{"compound": "MnAlSi", "space_group": "Pnma, #62", "method": "DFT (r2SCAN)", "remark": "doubtful", "conduction-band effective mass [m_0]": 1.06}
{"compound": "InSbF6", "space_group": "C2/m, #12", "system": "+1.5% strain applied along the [100] axis", "method": "hybrid DFT (HSE06)", "conduction-band effective mass [m_0]": 0.49}